Calculated properties

Compound; Symmetry; Method; Result
AuGaSn3; C2/c; r2SCAN; "avg. Bader vol. (Au) 25.1 Å^3; avg. Bader vol. (Ga) 19.9 Å^3; avg. Bader vol. (Sn) 25.1 Å^3"
VRuSrO6; P3; r2SCAN; electron effective mass m* 26.00 m_0